Calculated properties

Ca2AlF8 [C2/m] was studied in r²SCAN, where its smallest first-neighbour distance of fluorine equals 1.779 Å and its maximum distance from F to its first-shell neighbors equals 2.373 Å.